Computed values

Task: estimate the DFT-r2SCAN result for Mg1 Si2 Sr1 Zn1 in I-4.
Answer: theoretical band gap 0.00 eV

Task: estimate the HSE12s result for L12-ordered AgCu3 (keeping the PdCu3 lattice) (remark: doubtful: the k-mesh, or the interpolation on it, may be too coarse).
Answer: density of states within about 0.2 eV of the Fermi level 0.280 states/eV per atom and mean Fermi velocity 11.12 10⁵ m/s

Q: What does DFT-PBEsol give for KTlCl4 in I41/a (+1.5% biaxial strain in the (100) plane)?
A: The energy relative to the unstrained cell is 0.501 meV/atom and the mean in-plane stress, positive in tension is 0.236 GPa.

Q: What does DFT-r2SCAN give for Au1 La2 Si2 Zn1 in P-6m2?
A: The energy of formation is -0.83 eV/atom.

Q: What does WC give for Cd1 Hg1 Mg4 Te6 in P1 (remark: doubtful: it includes the strain energy of another functional's geometry)?
A: The energy of formation is -0.64 eV/atom.

Q: What does DFT-PBEsol give for Al3 As5 Ga4 Sb2 in Imm2?
A: The energy of formation is -0.27 eV/atom.

Q: What does DFT-HSE06 give for Al3 As1 N2 P2 in P3m1 (remark: doubtful: it includes the strain energy of another functional's geometry)?
A: The energy of formation is -0.47 eV/atom.

Q: What does DFT-PBEsol give for Li1 O3 U1 in R-3c (remark: without LO-TO splitting)?
A: The top optical phonon is 709 cm-1.

Q: What does DFT-HSE06 give for TaIrCuAl5 in P3m1?
A: The theoretical band gap is 0.00 eV.

Q: What does DFT-PBEsol give for O2 Y1 in P42/mnm?
A: The reflectance at 589 nm is 59.72 %, the refractive index at 589 nm is 0.381, the extinction coefficient at 589 nm is 1.369, the refractive index at 193 nm is 2.436 and the extinction coefficient at 193 nm is 0.191.

Q: What does r2SCAN+D3(BJ)+SOC give for Nb4W5 in I4/mmm (+3.6% uniaxial strain along [110])?
A: The volume is 16.7 Å³/atom.

Q: What does r2SCAN+D3(BJ) give for C8H8BrNO2 in P21 (remark: without LO-TO splitting)?
A: The top optical phonon is 3622 cm-1.